Relaxed structures from a DFT study of these cases:
- an As vacancy with added 2 F near the interface of Al2O3 on Ga-terminated GaAs(001)
- an As vacancy near the interface of Al2O3 on Ga-terminated GaAs(001)

They can include metastable forms and reference structures, such as a clean host or a free molecule. Learned potentials proposed many of the starting structures, and made any amorphous part.

A periodic cell (Al56As47F2Ga56H2O95, charge +1), relaxed in HSE06:
258
Lattice="11.3358 0 0 0 11.3358 0 -0.0466 0.1965 31.2178" pbc="T T T"
Ga 8.663 8.704 0.147
Ga 8.161 2.746 0.233
O 1.749 4.11 0.245
Ga 2.576 8.824 0.223
Ga 5.797 5.496 0.295
Ga 0.129 11.255 0.304
Ga 5.267 0.474 0.474
Ga 2.863 2.909 0.967
As 9.804 4.298 1.372
As 1.249 7.159 1.464
As 7.054 7.271 1.466
As 4.097 10.063 1.698
As 9.887 10.063 1.735
As 1.327 1.345 1.905
As 6.96 1.472 1.862
As 4.369 4.454 1.942
Ga 8.448 5.75 2.89
Ga 11.208 2.979 2.969
Ga 2.682 5.85 3.01
Ga 11.286 8.539 3.035
Ga 5.599 8.607 2.979
Ga 8.438 0.054 3.179
Ga 2.775 0.021 3.28
Ga 5.696 2.976 3.313
As 1.314 4.361 4.433
As 9.832 7.133 4.429
As 4.147 7.237 4.446
As 9.834 1.577 4.492
As 6.979 9.969 4.512
As 4.19 1.522 4.596
As 7.126 4.448 4.552
As 1.308 9.934 4.568
Ga 11.244 0.112 5.884
Ga 2.718 2.958 5.909
Ga 5.573 5.812 5.863
Ga 11.251 5.76 5.879
Ga 8.425 8.549 5.877
Ga 5.604 0.084 5.959
Ga 8.463 2.97 5.952
Ga 2.767 8.587 5.954
As 1.315 1.518 7.335
As 7.025 1.536 7.337
As 4.169 4.38 7.297
As 1.325 7.171 7.339
As 6.986 7.188 7.331
As 9.831 10.012 7.291
As 9.865 4.372 7.369
As 4.157 10.025 7.372
Ga 8.452 0.108 8.714
Ga 5.569 2.945 8.714
Ga 2.759 5.772 8.73
Ga 8.407 5.78 8.743
Ga 5.584 8.607 8.748
Ga 11.242 8.616 8.731
Ga 2.722 0.104 8.766
Ga 11.25 2.929 8.762
As 1.345 4.355 10.137
As 7.034 10.033 10.123
As 4.163 1.527 10.152
As 9.832 1.503 10.193
As 6.991 4.349 10.157
As 4.148 7.212 10.17
As 9.816 7.212 10.168
As 1.28 10.034 10.212
Ga 5.629 0.102 11.504
Ga 2.726 2.932 11.545
Ga 5.569 5.776 11.542
Ga 11.268 5.783 11.522
Ga 8.395 2.922 11.575
Ga 2.701 8.597 11.6
Ga 8.419 8.658 11.575
Ga 11.217 0.119 11.675
As 9.882 4.334 12.922
As 4.104 4.39 12.927
As 4.194 10.081 12.946
As 1.363 1.547 13.039
As 6.918 1.54 13.01
As 1.285 7.157 13.03
As 7.009 7.217 12.974
As 9.757 10.026 13.134
Ga 5.204 8.286 14.193
Ga 8.486 5.764 14.277
Ga 2.871 0.181 14.423
Ga 5.452 2.995 14.356
Ga 11.281 3 14.428
Ga 2.71 5.704 14.435
Ga 8.381 0.263 14.47
Ga 11.31 8.656 14.478
As 7.001 4.404 15.561
As 9.918 7.066 15.803
As 1.6 9.982 15.767
As 9.91 1.529 15.856
As 4.09 1.698 15.95
As 3.981 7.17 15.908
F 7.021 11.068 15.917
As 1.362 4.297 15.97
Ga 8.308 2.973 16.946
Ga 0.228 0.144 17.017
Ga 5.621 5.755 17.015
Ga 5.852 0.671 17.228
Ga 0.262 5.995 17.366
Ga 8.453 7.697 17.556
Ga 2.361 2.698 17.653
O 6.747 7.052 17.749
Ga 2.708 8.692 17.689
O 7.113 1.846 17.912
O 1.028 7.682 17.92
H 4.931 4.813 18.03
O 1.282 1.2 18.206
F 7.524 9.254 18.259
O 11.222 10.313 18.438
O 8.776 3.757 18.499
O 4.499 8.544 18.548
O 4.921 11.341 18.66
O -0.006 5.096 18.937
Al 11.214 8.619 18.91
O 2.857 3.828 19.015
O 9.659 7.689 18.998
Al 6.228 8.211 19.131
O 2.407 9.993 19.187
Al 7.579 2.505 19.577
Al 1.117 11.256 19.597
Al 10.016 4.04 19.773
Al 4.094 9.763 19.826
O 6.371 3.749 20.052
Al 5.285 0.789 20.175
Al 4.281 3.944 20.222
Al 1.379 4.755 20.212
O 7.195 7.059 20.238
O 1.974 6.592 20.34
O 6.999 0.814 20.354
O 0.321 3.203 20.407
O 6.083 9.502 20.429
O 9.119 2.483 20.476
O 4.903 5.691 20.506
Al 6.75 5.382 20.719
Al 8.884 7.42 20.663
O 0.126 8.647 20.663
O 10.865 11.277 20.735
O 4.366 2.194 20.783
O 9.017 5.282 20.805
O 1.845 0.874 21.013
Al 3.563 6.718 21.074
O 3.938 8.439 21.117
O 8.749 9.251 21.05
Al 7.425 10.498 21.201
O 4.269 11.025 21.175
Al 9.756 1.162 21.349
O 2.879 4.483 21.339
Al 0.664 7.108 21.463
O 0.249 5.366 21.627
Al 10.367 9.776 21.596
Al 0.91 2.217 21.695
Al 3.373 1.146 21.863
O 8.644 0.18 22.217
O 9.918 7.227 22.17
Al 5.079 9.27 22.265
Al 9.958 5.35 22.418
O 6.745 5.259 22.508
O 10.79 1.821 22.64
O 6.523 10.332 22.837
O 2.165 2.651 22.896
O 3.573 6.574 22.916
O 6.073 7.878 23.045
Al 2.953 4.404 23.08
O 1.099 7.673 23.078
O 6.694 2.117 23.238
O 9.034 3.88 23.246
Al 5.381 6.192 23.341
O 10.77 9.68 23.333
Al 7.237 3.82 23.444
O 4.02 0.811 23.476
O 4.617 4.369 23.616
O 3.759 9.394 23.596
Al 7.692 0.324 23.746
Al 2.681 7.919 23.848
Al 10.691 7.633 23.855
Al 9.839 2.481 23.98
O 10.65 5.828 24.054
Al 7.177 8.844 24.117
O 1.516 0.638 24.327
Al 5.37 1.612 24.264
Al 0.403 10.624 24.491
Al 3.108 10.871 24.479
O 2.003 4.413 24.585
O 8.271 10.185 24.589
Al 1.517 2.516 24.652
O 8.776 7.807 24.727
O 8.771 1.4 24.812
O 11.146 3.07 24.971
O 1.802 9.639 25.016
O 6.837 4.211 25.113
O 5.307 6.276 25.089
O 6.446 0.49 25.201
Al 5.027 4.441 25.403
Al 10.891 4.795 25.411
O 4.699 2.632 25.508
O 2.345 7.158 25.509
Al 9.498 9.374 25.531
O 11.039 8.175 25.594
O 6.13 8.946 25.632
O 10.632 10.762 25.843
Al 2.251 5.435 26.037
O 4.01 11.378 25.956
O 9.403 5.12 26.335
Al 1.353 8.442 26.255
Al 7.808 1.148 26.398
O 2.038 2.282 26.396
Al 5.865 7.325 26.35
Al 5.669 10.517 26.376
Al 8.967 7.089 26.515
Al 3.723 1.72 26.599
O 3.769 4.841 26.637
Al 7.615 4.561 26.68
O 0.633 5.216 26.758
O 7.347 6.49 26.824
O 7.937 2.778 27.019
O 8.886 8.903 27.12
O 4.618 7.227 27.584
Al 10.546 11.078 27.567
O 6.69 11.495 27.605
O 9.082 0.68 27.792
Al 0.869 2.288 27.792
O 6.058 4.514 27.766
O 2.102 9.013 27.768
O 4.853 9.826 27.857
O 0.703 0.547 28.041
O 10.684 3.151 27.998
O 9.954 6.904 28.002
Al 10.406 5.16 28.096
O 4.36 1.676 28.217
Al 4.511 5.525 28.241
Al 9.02 2.649 28.413
Al 3.762 8.532 28.399
O 11.021 9.69 28.522
O 8.637 4.498 28.746
Al 9.672 8.538 28.766
Al 4.843 11.312 28.761
Al 1.436 10.351 28.917
O 1.867 2.829 29.135
O 3.034 5.37 29.091
Al 7.7 11.456 29.203
Al 6.956 4.849 29.256
O 3.038 11.285 29.287
Al 3.146 1.71 29.527
O 0.102 5.338 29.583
O 5.687 6.015 29.705
O 8.429 9.849 29.715
Al 1.719 4.575 29.784
O 8.295 1.845 29.866
O 3.526 8.468 30.076
O 6.016 11.454 30.077
H 10.76 0.965 30.397
O 9.784 7.725 30.471
O 1.186 10.154 30.704
O 6.907 4.226 30.899
O 3.936 1.967 31.056
Ga 10.857 6.257 31.124

A periodic cell (Al56As47F2Ga56H2O95, charge +1), relaxed in HSE06:
258
Lattice="11.3358 0 0 0 11.3358 0 -0.0466 0.1965 31.2178" pbc="T T T"
Ga 8.66 8.698 0.146
Ga 8.159 2.744 0.246
O 1.74 4.098 0.236
Ga 2.571 8.826 0.224
Ga 5.792 5.5 0.312
Ga 0.124 11.256 0.304
Ga 5.261 0.474 0.474
Ga 2.857 2.906 0.965
As 9.801 4.3 1.377
As 1.245 7.161 1.464
As 7.051 7.274 1.473
As 4.09 10.065 1.699
As 9.879 10.064 1.732
As 1.321 1.344 1.905
As 6.95 1.472 1.867
As 4.358 4.452 1.947
Ga 8.442 5.751 2.897
Ga 11.203 2.978 2.974
Ga 2.674 5.851 3.017
Ga 11.277 8.54 3.037
Ga 5.592 8.611 2.984
Ga 8.43 0.054 3.181
Ga 2.767 0.021 3.284
Ga 5.685 2.976 3.319
As 1.304 4.363 4.437
As 9.824 7.137 4.434
As 4.138 7.239 4.448
As 9.824 1.578 4.493
As 6.969 9.973 4.515
As 4.179 1.523 4.601
As 7.116 4.451 4.556
As 1.297 9.936 4.571
Ga 11.233 0.115 5.889
Ga 2.707 2.961 5.915
Ga 5.564 5.816 5.869
Ga 11.241 5.762 5.885
Ga 8.414 8.554 5.882
Ga 5.592 0.086 5.965
Ga 8.452 2.971 5.955
Ga 2.755 8.587 5.958
As 1.302 1.521 7.338
As 7.012 1.539 7.34
As 4.156 4.385 7.301
As 1.314 7.173 7.343
As 6.972 7.197 7.336
As 9.818 10.016 7.296
As 9.852 4.374 7.372
As 4.144 10.027 7.374
Ga 8.437 0.113 8.72
Ga 5.554 2.949 8.717
Ga 2.746 5.775 8.739
Ga 8.397 5.788 8.744
Ga 11.23 8.619 8.736
Ga 2.708 0.106 8.77
Ga 11.236 2.932 8.769
Ga 5.566 8.612 8.759
As 1.331 4.358 10.144
As 7.014 10.044 10.131
As 4.146 1.53 10.153
As 9.817 1.507 10.198
As 6.974 4.363 10.15
As 4.126 7.219 10.182
As 9.806 7.215 10.171
As 1.267 10.037 10.216
Ga 5.611 0.117 11.518
Ga 5.551 5.779 11.546
Ga 11.262 5.792 11.534
Ga 2.706 2.928 11.552
Ga 8.379 2.941 11.565
Ga 2.677 8.605 11.62
Ga 8.403 8.662 11.572
Ga 11.199 0.115 11.681
As 9.87 4.341 12.92
As 4.083 4.39 12.928
As 1.341 1.542 13.047
As 6.904 1.578 13.001
As 6.998 7.218 12.969
As 4.175 10.09 12.959
As 1.26 7.168 13.058
As 9.746 10.015 13.134
Ga 5.197 8.29 14.19
Ga 8.486 5.778 14.275
Ga 2.833 0.17 14.446
Ga 8.372 0.272 14.426
Ga 5.427 3.012 14.374
Ga 11.259 3.002 14.43
Ga 2.704 5.712 14.44
Ga 11.246 8.624 14.533
As 6.981 4.445 15.563
As 1.565 9.96 15.791
F 6.915 11.109 15.751
As 9.881 1.528 15.85
As 9.807 7.075 15.87
As 3.979 7.179 15.914
As 4.064 1.699 15.959
As 1.325 4.32 15.968
Ga 8.264 2.973 16.916
Ga 0.206 0.155 17.022
Ga 5.645 5.818 17.044
Ga 5.847 0.594 17.156
Ga 0.167 5.992 17.363
Ga 2.342 2.731 17.638
Ga 8.318 7.899 17.587
Ga 2.644 8.638 17.737
F 7.958 9.646 17.7
O 7.043 1.837 17.878
O 0.952 7.677 17.928
H 4.987 4.758 18
O 6.676 7.123 17.964
O 1.28 1.222 18.2
O 8.741 3.733 18.486
O 11.222 10.351 18.469
O 4.324 8.359 18.628
O 4.95 11.204 18.584
O 11.298 5.056 18.935
Al 11.165 8.652 18.903
O 2.838 3.886 19.006
O 9.598 7.765 19.002
O 2.401 10.004 19.201
Al 7.578 2.438 19.525
Al 5.83 7.588 19.55
Al 1.147 11.271 19.585
Al 10.064 3.886 19.717
Al 4.102 9.707 19.797
Al 5.265 0.77 20.037
O 6.416 3.777 20.079
Al 4.404 4.041 20.086
Al 1.405 4.745 20.159
O 4.929 6.028 20.212
O 6.966 0.757 20.305
O 9.166 2.318 20.324
O 1.904 6.587 20.313
O 0.371 3.162 20.377
O 7.353 6.894 20.417
O 6.078 9.281 20.434
O 4.386 2.21 20.624
Al 8.912 7.62 20.666
O 0.084 8.628 20.664
Al 7.255 5.182 20.828
O 10.926 11.28 20.785
O 9.074 4.931 20.89
O 1.89 0.874 21.006
Al 3.492 6.669 21.061
O 8.774 9.331 21.099
O 4.321 11.021 21.1
O 3.883 8.416 21.158
Al 7.366 10.476 21.179
O 3.107 4.634 21.288
Al 9.764 1.122 21.36
Al 0.612 7.068 21.458
Al 10.424 9.802 21.617
Al 0.928 2.189 21.692
O 0.331 5.286 21.671
Al 3.449 1.157 21.773
O 9.937 7.13 22.098
O 8.599 0.211 22.214
Al 5.077 9.215 22.262
Al 10.026 5.247 22.43
O 6.777 5.182 22.536
O 10.789 1.832 22.632
O 2.182 2.738 22.834
O 6.504 10.299 22.821
O 3.575 6.546 22.924
Al 2.998 4.461 23.05
O 1.086 7.66 23.062
O 6.083 7.839 23.05
O 6.698 2.093 23.263
O 9.047 3.841 23.327
Al 5.412 6.157 23.348
O 10.775 9.679 23.347
O 4.023 0.825 23.416
Al 7.255 3.774 23.523
O 4.649 4.367 23.628
O 3.762 9.387 23.59
Al 7.686 0.321 23.748
Al 2.681 7.909 23.823
Al 10.689 7.604 23.859
Al 9.864 2.441 24.015
O 10.664 5.807 24.053
Al 7.175 8.833 24.108
O 1.524 0.668 24.276
Al 5.356 1.591 24.269
Al 3.11 10.882 24.434
Al 0.414 10.65 24.488
Al 1.558 2.558 24.62
O 2.044 4.429 24.571
O 8.273 10.169 24.564
O 8.803 7.794 24.699
O 8.779 1.373 24.835
O 11.178 3.065 24.972
O 1.804 9.666 25.006
O 5.318 6.268 25.095
O 6.446 0.473 25.2
O 6.835 4.199 25.163
Al 5.028 4.436 25.421
Al 10.892 4.782 25.42
O 4.691 2.627 25.5
O 2.352 7.17 25.494
Al 9.513 9.374 25.508
O 11.05 8.17 25.586
O 6.137 8.939 25.627
O 10.638 10.769 25.835
O 4.016 11.386 25.91
Al 2.261 5.446 26.03
Al 1.362 8.457 26.239
O 9.41 5.119 26.34
Al 7.806 1.137 26.413
O 2.042 2.282 26.376
Al 5.871 7.32 26.353
Al 5.667 10.51 26.367
Al 8.976 7.09 26.511
Al 3.718 1.712 26.591
O 3.77 4.845 26.648
Al 7.623 4.559 26.721
O 0.645 5.213 26.751
O 7.357 6.494 26.827
O 7.936 2.767 27.032
O 8.897 8.903 27.098
O 4.623 7.23 27.587
Al 10.549 11.079 27.563
O 6.692 11.484 27.604
O 9.083 0.674 27.8
Al 0.871 2.293 27.772
O 6.054 4.519 27.786
O 2.099 9.018 27.759
O 4.836 9.834 27.839
O 0.706 0.551 28.029
O 10.681 3.152 27.993
O 9.958 6.907 27.999
Al 10.406 5.163 28.097
O 4.359 1.666 28.206
Al 4.51 5.532 28.255
Al 9.021 2.643 28.422
Al 3.755 8.534 28.392
O 11.02 9.694 28.518
O 8.624 4.502 28.733
Al 9.671 8.541 28.762
Al 4.838 11.307 28.762
Al 1.434 10.353 28.916
O 1.871 2.836 29.113
O 3.028 5.388 29.097
Al 7.699 11.451 29.207
Al 6.95 4.853 29.275
O 3.034 11.287 29.285
Al 3.144 1.713 29.519
O 0.096 5.337 29.582
O 5.681 6.021 29.721
O 8.426 9.84 29.706
Al 1.716 4.577 29.779
O 8.293 1.844 29.873
O 3.521 8.483 30.069
O 6.014 11.449 30.076
H 10.759 0.962 30.391
O 9.782 7.723 30.467
O 1.181 10.155 30.701
O 6.909 4.231 30.914
O 3.933 1.97 31.047
Ga 10.856 6.257 31.127

A periodic cell (Al56As47F2Ga56H2O95, net moment 1 μB), relaxed in HSE06:
258
Lattice="11.3358 0 0 0 11.3358 0 -0.0466 0.1965 31.2178" pbc="T T T"
Ga 8.66 8.7 0.147
Ga 8.159 2.745 0.236
O 1.745 4.104 0.237
Ga 2.573 8.822 0.223
Ga 5.795 5.495 0.296
Ga 0.126 11.252 0.306
Ga 5.263 0.472 0.475
Ga 2.858 2.908 0.968
As 9.801 4.297 1.372
As 1.247 7.157 1.464
As 7.052 7.268 1.466
As 4.092 10.062 1.697
As 9.883 10.059 1.735
As 1.322 1.343 1.904
As 6.956 1.47 1.862
As 4.364 4.452 1.942
Ga 8.444 5.747 2.898
Ga 11.203 2.975 2.975
Ga 2.68 5.849 3.019
Ga 11.282 8.535 3.042
Ga 5.595 8.605 2.984
Ga 8.432 0.05 3.184
Ga 5.689 2.973 3.318
Ga 2.769 11.354 3.284
As 1.309 4.359 4.434
As 9.828 7.13 4.432
As 4.143 7.236 4.45
As 9.828 1.573 4.493
As 6.972 9.964 4.514
As 4.184 1.518 4.599
As 7.12 4.445 4.556
As 1.302 9.932 4.572
Ga 11.235 0.109 5.895
Ga 2.713 2.956 5.919
Ga 5.569 5.81 5.876
Ga 11.248 5.757 5.889
Ga 8.418 8.544 5.888
Ga 5.595 0.079 5.968
Ga 8.456 2.963 5.962
Ga 2.762 8.586 5.965
As 1.307 1.516 7.338
As 7.018 1.526 7.341
As 4.162 4.377 7.303
As 1.32 7.169 7.343
As 6.979 7.186 7.341
As 9.82 10.008 7.296
As 9.858 4.368 7.372
As 4.149 10.023 7.381
Ga 8.434 0.094 8.733
Ga 5.564 2.939 8.724
Ga 2.758 5.777 8.745
Ga 11.237 8.615 8.744
Ga 2.709 0.102 8.783
Ga 11.243 2.926 8.774
Ga 8.4 5.771 8.758
Ga 5.577 8.607 8.77
As 1.338 4.357 10.14
As 7.02 10.03 10.149
As 4.154 1.527 10.157
As 9.822 1.496 10.193
As 6.978 4.343 10.162
As 4.142 7.21 10.184
As 9.809 7.21 10.169
As 1.278 10.023 10.222
Ga 5.578 0.08 11.539
Ga 11.261 5.786 11.533
Ga 2.721 2.939 11.557
Ga 8.382 2.914 11.579
Ga 5.578 5.793 11.569
Ga 2.726 8.612 11.64
Ga 8.385 8.614 11.603
Ga 11.206 0.11 11.677
As 9.873 4.328 12.92
As 4.098 4.402 12.936
As 1.351 1.546 13.033
As 6.901 1.534 13.009
As 1.282 7.162 13.032
As 6.955 7.228 13.003
As 4.22 10.028 12.993
As 9.742 10.015 13.125
Ga 8.46 5.779 14.238
Ga 2.875 0.163 14.383
Ga 5.448 3.004 14.363
Ga 11.273 2.998 14.428
Ga 8.368 0.25 14.463
Ga 2.726 5.742 14.452
Ga 11.303 8.662 14.478
Ga 5.55 8.613 14.555
As 6.989 4.426 15.563
As 9.896 1.532 15.848
As 9.905 7.055 15.789
As 1.593 9.99 15.756
As 4.074 1.689 15.938
As 3.999 7.203 15.886
As 1.359 4.295 15.958
F 7.073 11.134 15.977
Ga 8.285 2.977 16.936
Ga 0.22 0.145 17.003
Ga 5.582 5.77 17.025
Ga 5.838 0.677 17.22
Ga 0.251 5.984 17.35
Ga 8.441 7.691 17.538
Ga 2.355 2.7 17.631
Ga 2.733 8.623 17.634
O 6.754 7.02 17.789
O 7.081 1.867 17.923
O 1.02 7.666 17.911
H 4.96 4.775 18.043
O 1.277 1.2 18.2
F 7.52 9.244 18.275
O 11.215 10.315 18.435
O 8.776 3.741 18.5
O 4.522 8.529 18.568
O 4.926 11.323 18.661
O -0.007 5.091 18.935
Al 11.217 8.617 18.89
O 2.845 3.824 19.013
O 9.656 7.695 18.99
Al 6.236 8.205 19.144
O 2.403 9.979 19.164
Al 7.586 2.513 19.572
Al 1.128 11.248 19.571
Al 10.021 4.034 19.765
Al 4.079 9.761 19.802
O 6.38 3.75 20.071
Al 5.298 0.779 20.163
Al 4.29 3.945 20.203
Al 1.391 4.744 20.192
O 1.985 6.584 20.33
O 7.205 7.064 20.268
O 7.01 0.806 20.357
O 0.322 3.198 20.406
O 9.121 2.482 20.483
O 4.913 5.694 20.507
O 6.096 9.493 20.458
Al 6.761 5.385 20.722
Al 8.896 7.431 20.654
O 0.133 8.639 20.65
O 10.875 11.278 20.737
O 4.376 2.188 20.766
O 9.027 5.273 20.805
O 1.854 0.868 21.005
Al 3.572 6.723 21.059
O 3.927 8.446 21.117
O 8.764 9.258 21.055
Al 7.437 10.501 21.204
O 4.277 11.018 21.17
Al 9.762 1.16 21.346
O 2.89 4.475 21.329
Al 0.677 7.103 21.448
O 0.264 5.364 21.627
Al 10.387 9.772 21.584
Al 0.916 2.208 21.685
Al 3.385 1.139 21.844
O 8.649 0.188 22.225
O 9.925 7.226 22.165
Al 5.087 9.281 22.239
Al 9.969 5.35 22.407
O 6.751 5.264 22.514
O 10.798 1.817 22.641
O 6.532 10.337 22.848
O 2.163 2.655 22.893
O 3.577 6.574 22.907
O 6.07 7.885 23.044
Al 2.955 4.403 23.068
O 1.107 7.676 23.066
O 6.7 2.121 23.24
O 9.041 3.883 23.251
Al 5.385 6.198 23.332
O 10.776 9.679 23.328
Al 7.244 3.824 23.442
O 4.022 0.818 23.467
O 4.617 4.369 23.613
O 3.765 9.4 23.588
Al 7.695 0.33 23.746
Al 10.7 7.635 23.841
Al 2.692 7.922 23.829
Al 9.843 2.48 23.975
O 10.656 5.831 24.05
Al 7.172 8.858 24.108
O 1.519 0.641 24.324
Al 5.371 1.619 24.258
Al 0.407 10.627 24.484
Al 3.112 10.874 24.467
Al 1.519 2.519 24.642
O 2.006 4.416 24.578
O 8.271 10.193 24.598
O 8.776 7.812 24.724
O 8.774 1.406 24.815
O 11.148 3.071 24.971
O 1.806 9.644 25.009
O 6.837 4.212 25.113
O 5.308 6.279 25.082
O 6.445 0.498 25.202
Al 5.025 4.444 25.393
Al 10.891 4.796 25.404
O 4.699 2.635 25.505
O 2.352 7.161 25.497
Al 9.502 9.374 25.523
O 11.044 8.175 25.586
O 6.13 8.951 25.631
O 10.637 10.762 25.838
O 4.01 11.38 25.949
Al 2.253 5.439 26.026
Al 1.358 8.444 26.242
O 9.403 5.12 26.332
Al 5.866 7.328 26.342
Al 7.809 1.15 26.396
O 2.038 2.284 26.39
Al 5.669 10.521 26.371
Al 8.967 7.092 26.506
Al 3.722 1.721 26.593
O 3.77 4.846 26.632
Al 7.614 4.562 26.678
O 0.635 5.219 26.751
O 7.348 6.493 26.82
O 7.935 2.779 27.021
O 8.892 8.907 27.116
O 4.62 7.23 27.58
Al 10.546 11.076 27.562
O 6.69 11.497 27.604
O 9.083 0.681 27.789
Al 0.868 2.288 27.784
O 6.059 4.517 27.766
O 2.101 9.014 27.76
O 4.851 9.83 27.853
O 0.702 0.548 28.036
O 10.683 3.152 27.994
O 9.953 6.905 27.996
Al 10.406 5.162 28.09
O 4.358 1.678 28.212
Al 4.513 5.528 28.237
Al 9.019 2.651 28.413
Al 3.76 8.535 28.392
O 11.021 9.692 28.521
O 8.637 4.501 28.744
Al 9.672 8.538 28.763
Al 4.842 11.315 28.758
Al 1.435 10.351 28.914
O 1.866 2.831 29.126
O 3.037 5.37 29.089
Al 7.699 11.456 29.202
Al 6.956 4.851 29.256
O 3.036 11.287 29.281
Al 3.144 1.711 29.523
O 0.102 5.34 29.577
O 5.687 6.018 29.704
O 8.427 9.848 29.712
Al 1.719 4.576 29.778
O 8.294 1.845 29.864
O 3.518 8.47 30.068
O 6.014 11.455 30.075
H 10.755 0.956 30.394
O 9.781 7.723 30.466
O 1.185 10.154 30.7
O 6.903 4.223 30.896
O 3.932 1.967 31.051
Ga 10.857 6.255 31.125
